Computed values

Crystal, Space group, Case, Method, Remark, Result
tetragonal Mg4Sc5Au, P4/mmm, "neutral Au vacancy defect (VAu), 40-atom cell", r²SCAN+SOC, -, N(E) within ~0.4 eV of E_F 0.941 states/eV per atom
monoclinic Pb4Sn3S7, Cm, "Sb substitutional on S (SbS) (site 2 of 7), 1 in 21", DFT (r2SCAN), -, calculated largest gap near E_F 0.380 eV; calculated E_LUMO − E_HOMO 0.000 eV
orthorhombic Nb2B3, Cmcm, -, DFT (r2SCAN), -, lattice parameter along the a axis 3.309 Å; unit cell dimension b 19.49 Å; c 3.128 Å; ρ_calc 7.187 g/cm3; average distance from each atom to its closest neighbor 2.050 Å; shortest nearest-neighbor distance 1.801 Å
monoclinic K3NaAg2As2, Pm, "Cs substitutional on K (CsK) (next to 4 Ag, 4 As, 4 K and 3 Na), 1 in 12", DFT (r2SCAN), -, lattice parameter along the a axis 6.240 Å; unit cell dimension b 5.894 Å; c 6.413 Å; average nearest-neighbor distance at the 15-coordinate dopant site 3.745 Å; ΔV_atom/V_atom 1.843 %
tetragonal MgGa2Te4 (101) surface, I-42m, 16.1 Å film, OFR2, -, electron affinity 4.24 eV
Co3Pt2Ni4, -, "(100) film, about 11 Å thick (on the ordered crystal's own axes), with Ru for the outermost Ni", hybrid DFT (HSE06), -, N(E) within ~0.2 eV of E_F 0.267 states/eV per atom; spin polarization near the Fermi level -25.75 %; maximum local spin moment 2.352 μ_B
monoclinic FeCo4Ni8 (110) surface, C2/m, 9.5 Å film, DFT (PBEsol), -, average distance from each atom to its closest neighbor 2.389 Å; slab thickness between the outermost nuclei 8.951 Å; shortest nearest-neighbor distance 2.323 Å
Fe4Sb4Se3S, P1, -, MACE-MPA-0 (machine-learned potential), -, formation energy -0.28 eV per atom
tetragonal SrRh2P2, I4/mmm, -, DFT (r2SCAN), -, N(E) within ~0.4 eV of E_F 0.631 states/eV per atom
orthorhombic MgIrO4, Pnc2, -, hybrid DFT (HSE06), "doubtful: the cells may be in different spin or electronic states, so their differences needn't come from the stated change", N(E) within ~0.4 eV of E_F 0.445 states/eV per atom
tetragonal Co3Cu4 (100) surface, I4mm, 6.2 Å film, MEAM (force field), -, surface energy σ 1.67 J/m²
Y3Ni8Ga, Cm, "neutral Y vacancy (next to 3 Ga, 12 Ni and 1 Y), 36-atom cell, from the pure elements", DFT (PBEsol), -, energy of formation 1.93 eV
tetragonal AcZn2VN4 (100) surface, I-42m, 13.4 Å film, BEEF-vdW, -, VBM depth below vacuum 5.30 eV
tetragonal ZrNb2N, P4/nmm, -, HISS, -, calculated band-gap energy 0.00 eV
monoclinic CsRb3Ag2PAs, Pm, -, hybrid DFT (HSE06), -, formation energy -0.37 eV per atom
monoclinic Pd2AgSn, C2/m, -, DFT (PBEsol), -, ρ_calc 11.16 g/cm3; average distance from each atom to its closest neighbor 2.807 Å; mean interatomic distance between silver and its 12 nearest neighbouring atoms 2.853 Å
cubic Ir7In, Fm-3m, "neutral B at an interstitial site (B_i), 32-atom cell", DFT (PBEsol), -, N(E) within ~0.4 eV of E_F 0.787 states/eV per atom
CdZn5S3Se3, Cm, "B substituting for Zn (site 3 of 5), 1 in 15", PBEsol+D3(BJ), doubtful: it includes the strain energy of another functional's geometry, ΔE_sub 2.70 eV
trigonal V2Mo3Cr4 (10-10) surface, P-3m1, 7.3 Å film, hybrid DFT (HSE06), -, N(E) within ~0.2 eV of E_F 0.591 states/eV per atom
orthorhombic FeCo2Ge2, Pmma, "Zn substitutional on Co (ZnCo) (11-fold site), 1 in 12", MACE-MPA-0 (machine-learned potential), -, ΔE_sub 0.82 eV
WCu4Al3, -, "thin (110)-oriented layer, about 8 Å thick, with Ta for the outermost Al", DFT (r2SCAN), -, N(E) within ~0.2 eV of E_F 0.589 states/eV per atom
tetragonal SrPtAl6, P4/mmm, -, hybrid DFT (HSE06), -, N(E) within ~0.4 eV of E_F 0.251 states/eV per atom
rocksaline MgMoN2, -, "La substitutional on Mo (LaMo), 1 in 8", r²SCAN-L, doubtful, total magnetic moment per cell 0.905 μ_B
hexagonal MgSc2N (10-10) surface, P63/mmc, 11.1 Å film, DFT (PBEsol), -, WF 3.09 eV
monoclinic La2NiGaO6, C2/m, "neutral O vacancy defect (VO) (site 2 of 2), 40-atom cell", HISS, doubtful, total magnetic moment per cell 4 μ_B
tetragonal Y3PdZn2, P4/mmm, -, MS-PBEl, -, N(E) within ~0.4 eV of E_F 0.658 states/eV per atom
orthorhombic Ba2CuO3 (100) surface, Immm, 9.4 Å film, DFT (PBEsol), -, N(E) within ~0.2 eV of E_F 0.262 states/eV per atom
YInGaN3, -, "thin (100)-oriented layer, about 11 Å thick (on the ordered crystal's own axes), with Sb for the outermost N", HISS, -, calculated band-gap energy 0.77 eV
tetragonal TiSiSb (100) surface, P4/nmm, 9.0 Å film, hybrid DFT (HSE06), doubtful: it includes the strain energy of another functional's geometry, surface energy σ 1.55 J/m²
cubic LiTaRuSi, F-43m, -, DFT (PBEsol), -, electron effective mass m* 0.34 m0
hcp Ru (10-11) surface, P63/mmc, 10.2 Å film, HSEsol, -, N(E) within ~0.2 eV of E_F 0.790 states/eV per atom
KMnF4, P21/c, "(010) surface, 11.5 Å film", DFT (r2SCAN), -, calculated band-gap energy 1.57 eV